Formula	Case	Functional	Remark	Result
Si(110), with one H on each top Si atom	etch step (*Si)(*SiH)2SiCl + H2O(g) → (*Si)(*SiH)SiCl(OH) + *SiH2 (H2O breaking the Si-Si chain bond), 1.25 nm² cell	rev-vdW-DF2//r2SCAN+rVV10	not checked against measurements	E$_{ads}$ of the reactant (negative if bound) -0.18 eV; E$_{rxn}$ (product minus isolated reactants) 0.59 eV
α-cristobalite SiO2(101) with 4.9 single silanols per nm²	reaction O-GaMe2* + O3 → O-GaMe(CH2-OOOH)* (oxidant's insertion; following O-H* + GaMe3 → O-GaMe2* + CH4; the grafted Ga is bonded to one O and one OH of the surface), 1.63 nm² cell	HSE06-D3(BJ)//r2SCAN+rVV10	not checked against measurements; an electron probably moves on adsorption; the surface has already gained unpaired spins	reactant adsorption energy (negative if bound) -0.33 eV
Cl-covered Si(001)-2×1	reaction H(g) + Cl* → HCl(g) (abstraction by a radical) at a surface Ge atom next to Ge, 2.36 nm² cell	HSE06-D3(BJ)//r2SCAN+rVV10 with a CCSD(T) cluster correction	not checked against measurements	reactant adsorption energy (negative if bound) -0.02 eV; reaction energy ΔE, separated reactants → separated products -0.91 eV; E(adsorbed products) − E(separated reactants), before desorption -1.17 eV; E$_{des}$ of the gaseous product 0.26 eV